Calculated properties

Formula	Space group	System	Functional	Remark	Result
In3GaScAlP6	C2	-	GGA-PBEsol	-	ΔE$_{f}$ -0.39 eV atom⁻¹
Ta$_{13}$W$_{3}$	Amm2	neutral missing tantalum atom (v$_{Ta}$) (site 3 of 7), 32-site supercell, μ_Ta at the Ta-rich limit	HSE	doubtful: it includes the strain energy of another functional's geometry	formation energy 3.81 eV